reaction TiCl$_3$(OAc)(g) → TiCl$_2$(OAc)(g) + Cl(g) by PBE0-D3(BJ)//ωB97X-D3(BJ) (remark: not checked against measurements) → BDE(0 K) 3.22 eV
the gas-phase dissociation AlH(NHtBu) → AlH + NHtBu by B2GP-PLYP-D3(BJ)//ωB97X-D3(BJ) (remark: not checked against measurements) → BDE(0 K) 2.87 eV